YNiGe (P6_3/mmc)
functional: MS-B86bl
DOS near EF (about ±0.2 eV): 0.820 states/eV per atom

beta-cristobalite silica (I-42d), ε_biax = +1.6% in the (001) plane, all other strains zero
functional: hybrid DFT (HSE06)
calculated band gap: 7.45 eV
measured: unstrained SiO2 (amorphous): band gap = 8.9 eV (approximate)